Simulation summary

We ran HSE06 on Li incorporated on the Ga sublattice (Li(Ga)) in zinc-blende GaP (charge -1, spin 1/2, about C3v symmetry, nucleus: P with 3 Ga at 2.31 to 2.33 Å and 1 Li at 2.33 Å, 3.94 Å from the atom with the most spin, mean of 3 alike) (remark: the isotropic part lacks core polarization) and found that its isotropic component of the phosphorus-31 hyperfine tensor is 23.5 MHz and its ³¹P anisotropic hyperfine coupling constant b (A∥ = a + 2b) is 13.1 MHz.